[r2SCAN+U] Ba2NiO5Pd (P-1) (remark: the magnetic order is undecided): maximum local magnetic moment = 0.80 Bohr magnetons, Js = 0.02 T, min(E_non-FM) − EFM = 0.0 meV per magnetic atom
[r2SCAN+rVV10] OSeV (P2_1/m): crystallographic density Dx = 4.88 g/cc, energy relative to competing phases = 127 meV atom⁻¹, crystal binding energy relative to isolated atoms = 5.16 eV atom⁻¹, N(EF) = 0.13 per eV per atom
[r2SCAN+rVV10] CrTa18Nb4VS16 (Pm) (remark: the magnetic order is undecided): maximum local magnetic moment = 1.86 Bohr magnetons, Js = 0.01 T, magnitude of the spin polarisation of the Fermi-level density of states = 77 %, min(E_non-FM) − EFM = 1.3 meV per magnetic atom
[r2SCAN+rVV10] CuNiCoSnS4 (I-4): formation energy = -0.4 eV atom⁻¹
[r2SCAN meta-GGA] MgGa2GeO6 (R-3m): computed smallest direct gap = 3.52 eV
[HSEsol] BrPb2Sb (R-3m): net magnetization = 0.0 Bohr magnetons per atom
[r2SCAN+U+rVV10] Al2Cl8NbO4W (C2/m): formation energy = -1.9 eV atom⁻¹
[r2SCAN meta-GGA] GeNi2V3 (Fd-3m): formation energy = -0.2 eV atom⁻¹
[HSE06 hybrid DFT] Mg7Mn6NiO14 (R-3): crystallographic density Dx = 4.66 g/cc, energy relative to competing phases = 33 meV atom⁻¹
[HSE06 hybrid DFT] B2BeO4 (Pc): computed smallest direct gap = 10.48 eV
[r2SCAN meta-GGA] IO6Si3 (R-3m): net magnetization = 0.0 Bohr magnetons per atom
[r2SCAN+U] MnF3 (Pm-3m): maximum local magnetic moment = 3.47 Bohr magnetons, Js = 0.83 T, magnitude of the spin polarisation of the Fermi-level density of states = 100 %, min(E_non-FM) − EFM = 137 meV per magnetic atom [expt.: MnF3 (monoclinic, C2/c): ordered moment = 4 μB (for Mn, neutron diffraction)]
[r2SCAN meta-GGA] HfMnP(013) (Pnma): specific surface energy = 2.1 J/m2
[r2SCAN+U] Fe2O5Tc (P-3c1): computed smallest direct gap = 1.27 eV
[r2SCAN+rVV10] FNbO4Se (P1): crystallographic density Dx = 4.34 g/cc, energy relative to competing phases = -7 meV atom⁻¹, crystal binding energy relative to isolated atoms = 5.21 eV atom⁻¹
[r2SCAN meta-GGA] BMn6Si (Pmc2_1): volume per atom = 12 Å3/atom
[r2SCAN meta-GGA] Mn2O(AsO4) (C2/c): formation energy = -1.8 eV atom⁻¹
[r2SCAN+rVV10] O7TiY2 (Pnma): crystallographic density Dx = 4.89 g/cc, energy relative to competing phases = 58 meV atom⁻¹, crystal binding energy relative to isolated atoms = 6.34 eV atom⁻¹
[r2SCAN meta-GGA] Fe4SiV2Zn (P4/mmm): formation energy = -0.2 eV atom⁻¹
[r2SCAN+rVV10] SbTe4Ti (C2/m): volume per atom = 31 Å3/atom
[r2SCAN+rVV10] In3NbS6 (P2_1/m): maximum local magnetic moment = 0.41 Bohr magnetons, Js = 0.00 T, min(E_non-FM) − EFM = -1 meV per magnetic atom
[r2SCAN+rVV10] Cd3Pr2Sb4 (P3m1): crystallographic density Dx = 6.56 g/cc, energy relative to competing phases = 22 meV atom⁻¹, N(EF) = 0.13 per eV per atom
[rev-vdW-DF2] Pd2S4Si (P4/nmm): formation energy = -0.5 eV atom⁻¹
[r2SCAN meta-GGA] CaGa2Mg2N4 (Cm): net magnetization = 0.0 Bohr magnetons per atom
[r2SCAN meta-GGA] AlNi2Si (Fm-3m): crystallographic density Dx = 6.42 g/cc, crystal binding energy relative to isolated atoms = 4.93 eV atom⁻¹, N(EF) = 0.281 per eV per atom
[r2SCAN meta-GGA] Al3C2 (P-3m1): volume per atom = 12 Å3/atom
[r2SCAN+rVV10] CoGaNbS5 (P2_1/m): maximum local magnetic moment = 1.77 Bohr magnetons, Js = 0.00 T, magnitude of the spin polarisation of the Fermi-level density of states = 0.00 %, min(E_non-FM) − EFM = -14.9 meV per magnetic atom
[r2SCAN+rVV10] O3SnZr (Pca2_1): formation energy = -2.8 eV atom⁻¹
[HSE06 hybrid DFT] HgMn3Te4 (P-4m2): computed band-gap energy = 2.2 eV
[r2SCAN meta-GGA] AlO2Pt3(0001) (R-3m): specific surface energy = 1.3 J/m2
[r2SCAN+rVV10] InPt2Sb (Pmn2_1): shear modulus G = 39 GPa, Young's modulus = 106 GPa
[r2SCAN meta-GGA] Sr2Cu3Co2N3 (Amm2): formation energy = -0.3 eV atom⁻¹